{"formula": "CaMnB4", "sg": "Pbam, no. 55", "xc": "r2SCAN meta-GGA", "largest atomic moment [μB]": 2.09, "magnetisation [T]": 0.00, "size of the spin polarisation at Fermi level [%]": 0.00, "lead of parallel spins over the best other order [meV per magnetic atom]": -109}
{"formula": "CsHgScTe3", "sg": "Cmcm, no. 63", "xc": "r2SCAN meta-GGA", "net moment [μB per atom]": 0.00}
{"formula": "Ni3Cu", "sg": "Pm-3m", "case": "(221) surface", "xc": "r2SCAN meta-GGA", "surface energy [J/m²]": 2.23}
{"formula": "CaTaNbO4", "sg": "Pma2", "xc": "r2SCAN meta-GGA", "shear modulus [GPa]": 91, "Young's modulus [GPa]": 231}
{"formula": "ScHf3C4", "sg": "R-3m, no. 166", "xc": "r2SCAN meta-GGA", "shear modulus [GPa]": 156, "Young's modulus [GPa]": 378}
{"formula": "(101) Ta2Ru4ZnSn surface", "sg": "I4_1/amd, no. 141", "xc": "r2SCAN meta-GGA", "work function [eV]": 4.15}
{"formula": "Y2Se3", "sg": "R-3c, no. 167", "xc": "TASK", "theoretical excess of the least direct gap over the band gap in TASK [eV]": 0.25}
{"formula": "K2Hf3O6(O2)", "sg": "Cmcm, no. 63", "xc": "HSE06 hybrid DFT", "volume [Å³ per atom]": 17.0}
{"formula": "RePt3", "sg": "R-3m, no. 166", "xc": "r2SCAN meta-GGA", "energy of formation [eV per atom]": -0.09}
{"formula": "gamma-GeSi2N4", "xc": "DFT (PBEsol)", "density [g/cm³]": 4.99, "energy above competing phases [meV/atom]": 16}
{"formula": "Pd9S8", "sg": "Fm-3m, no. 225", "xc": "DFT-LDA", "density [g/cm³]": 6.76, "energy above competing phases [meV/atom]": 258, "states at Fermi level [per eV per atom]": 1.09}
{"formula": "InGe2Se", "sg": "P3m1, no. 156", "xc": "HSE06+D3", "energy of formation [eV per atom]": -0.29}
{"formula": "ordered TlIn0.5Ga0.5Te2", "sg": "I-42m, no. 121", "xc": "r2SCAN+rVV10", "net moment [μB per atom]": 0.00}
{"formula": "WO3", "sg": "P6, no. 168", "xc": "r2SCAN meta-GGA", "density [g/cm³]": 6.73, "energy above competing phases [meV/atom]": 10, "cohesive energy [eV/atom]": 6.43, "experimental value": "WO3 (P21/c): density = 7.16 g/cm³ (specific gravity), cohesive energy = 2439.8 kJ/mol (enthalpy of atomisation at 298.15 K)"}
{"formula": "CoO2", "sg": "Pnnm, no. 58", "xc": "Meep, on r2SCAN", "wire-grid extinction ratio at 365 nm [dB]": 22.3, "wire-grid transmittance at 365 nm [%]": 67}
{"formula": "TiW", "sg": "Fd-3m, no. 227", "xc": "r2SCAN meta-GGA", "energy of formation [eV per atom]": -0.02}
{"formula": "WNiB", "sg": "Pnma, no. 62", "xc": "Meep, on r2SCAN", "wire-grid extinction ratio at 365 nm [dB]": 37.6, "wire-grid transmittance at 365 nm [%]": 64}
{"formula": "Ba2Pr7P6", "sg": "R-3m", "xc": "r2SCAN+rVV10", "density [g/cm³]": 5.04, "energy above competing phases [meV/atom]": 25, "states at Fermi level [per eV per atom]": 0.43}
{"formula": "LiZn5N4", "sg": "P-42m, no. 111", "xc": "r2SCAN meta-GGA", "spin polarisation of the current, negative for the minority spin [%]": 0.00, "lowest plasma frequency of any direction [eV]": 2.98, "highest plasma frequency of any direction [eV]": 3.10, "resistivity times mean free path [10⁻¹⁶ Ω m²]": 18.7, "resistivity times mean free path, along the best axis [10⁻¹⁶ Ω m²]": 18.4, "resistivity times mean free path, along the worst axis [10⁻¹⁶ Ω m²]": 19.2}
{"formula": "(22-1) Hg3WO4 surface", "sg": "C2/c, no. 15", "xc": "r2SCAN+U", "surface energy [J/m²]": 0.24}
{"formula": "Zn3(PO4)2", "sg": "P-1, no. 2", "case": "bands: hse06, direction: fastest, kelvin: 600, field: 100, length: 50", "xc": "ensemble Monte Carlo (on r2SCAN's valleys corrected by HSE06)", "maximum drift velocity of electrons at 600 K [10⁷ cm/s]": 1.60, "field at which electrons reach 90% of their maximum velocity at 600 K [kV/cm]": 810, "field at the electrons' peak velocity at 600 K [kV/cm]": 1100, "fall of the electrons' velocity between the field of its maximum and twice that field at 600 K [%]": 28, "drift velocity of electrons at 100 kV/cm and 600 K [10⁷ cm/s]": 0.19, "mean energy of electrons at 100 kV/cm and 600 K [eV]": 0.083}
{"formula": "(100) OsPS surface", "sg": "P2_1/c, no. 14", "xc": "r2SCAN+rVV10", "work function [eV]": 5.03}
{"formula": "Ba4Zr2SnTeO12", "sg": "R3, no. 146", "xc": "r2SCAN meta-GGA", "density [g/cm³]": 6.49, "energy above competing phases [meV/atom]": 74, "cohesive energy [eV/atom]": 5.83}
{"formula": "Zr3TaO3NS4", "sg": "C2/m, no. 12", "xc": "r2SCAN meta-GGA", "shear modulus [GPa]": 89, "Young's modulus [GPa]": 229}
{"formula": "(110) CaFeCoB6 surface", "sg": "Imm2, no. 44", "xc": "r2SCAN meta-GGA", "work function [eV]": 3.62}
{"formula": "LaPd4Ag", "sg": "Cmmm, no. 65", "xc": "r2SCAN meta-GGA", "shear modulus [GPa]": 45, "Young's modulus [GPa]": 121}
{"formula": "CoSnTa2O8", "sg": "C2/c, no. 15", "xc": "r2SCAN+U", "shear modulus [GPa]": 82, "Young's modulus [GPa]": 216}
{"formula": "Sr3Mg6Sn2Si3", "sg": "P6_3/m, no. 176", "xc": "r2SCAN meta-GGA", "volume [Å³ per atom]": 25.2}
{"formula": "Mg6NbO8", "sg": "Cmmm", "xc": "r2SCAN with independent particles and G0W0's gap, at long wavelengths", "long-wave birefringence by independent particles": 0.225, "long-wave refractive index by independent particles": 1.84}
{"formula": "ordered Cs0.5K0.5InSb4", "sg": "Pmn2_1, no. 31", "xc": "r2SCAN+rVV10", "energy of formation [eV per atom]": -0.30}
{"formula": "YAg3OIBr3", "sg": "P4/nmm, no. 129", "xc": "r2SCAN with the gap of HSE06, with independent particles", "film's extinction coefficient k at 193 nm": 1.15, "film's refractive index n at 193 nm": 2.16}
{"formula": "ZnAuSCl", "sg": "Pmc21", "xc": "HSEsol", "net moment [μB per atom]": 0.00}